DFT results

Task: estimate the r2SCAN+rVV10 result for an antipolar o-HfO2 (100) film (Pbca, freestanding, 6 cation layers thick) (Miller indices referred to a 10.0 × 5.2 × 5.0 Å cell, NH substituted for O, 2 per 26 Å² surface cell on each side) (remark: not checked against measurements).
Answer: surface stress f along the 5.04 Å cell axis (f > 0 for tension) -6.12 N/m, surface stress component perpendicular to the 5.04 Å axis (positive in tension) -1.23 N/m and absolute in-plane shear surface stress parallel to the 5.04 Å cell edge 0.00 N/m